Calculated properties

tetragonal Ba2O [P4/nmm, #129] was studied in r²SCAN+rVV10, where its bulk interlayer spacing equals 9.49 angstrom and its shortest interatomic distance between layers equals 4.63 angstrom.
monoclinic RhGeS3 [C2/m, #12] was studied in r²SCAN+rVV10, where its bulk interlayer spacing equals 9.65 angstrom and its shortest interatomic distance between layers equals 3.40 angstrom.
Within r²SCAN+rVV10, monoclinic Ag3Sb2F18 [P21/c, #14] is found to have a bulk interlayer spacing of 7.48 angstrom and a shortest interatomic distance between layers of 2.70 angstrom.
Within r²SCAN+rVV10, monoclinic tantalum trisulfide [C2/m, #12] is found to have a bulk interlayer spacing of 9.28 angstrom and a shortest interatomic distance between layers of 3.54 angstrom.
Ba6Zn2Ga [Fmmm] was studied in r²SCAN+rVV10, where its bulk interlayer spacing equals 7.52 angstrom and its shortest interatomic distance between layers equals 4.75 angstrom.
Within r²SCAN+rVV10, monoclinic C2HAgN4O2 [P21/c, #14] is found to have a bulk interlayer spacing of 3.34 angstrom and a shortest interatomic distance between layers of 2.24 angstrom.
Within r²SCAN+rVV10, monoclinic C8H6AgN3O2 [P21/c, #14] is found to have a bulk interlayer spacing of 11.35 angstrom and a shortest interatomic distance between layers of 2.27 angstrom.
triclinic MgCo5MnO12 [P1, #1] was studied in r²SCAN+U+rVV10, where its bulk interlayer spacing equals 9.23 angstrom and its shortest interatomic distance between layers equals 2.94 angstrom.
Within r²SCAN+rVV10, triclinic Zn3Si4O10(OH)2 [P-1, #2] is found to have a bulk interlayer spacing of 9.24 angstrom and a shortest interatomic distance between layers of 2.97 angstrom.
monoclinic Ga2ZrF6 [C2/m, #12] was studied in r²SCAN+rVV10, where its bulk interlayer spacing equals 5.80 angstrom and its shortest interatomic distance between layers equals 3.10 angstrom.